DFT results

gaseous VF5⁻, doublet, anion of: vanadium pentafluoride by ωB97X-D3(BJ) => shortest distance from the central vanadium atom to a ligand fluorine atom 1.753 Å, longest V(center)–F(ligand) distance 1.838 Å, smallest angle between two V–F bonds at the same V atom 89 °, largest F–V–F bond angle 179 °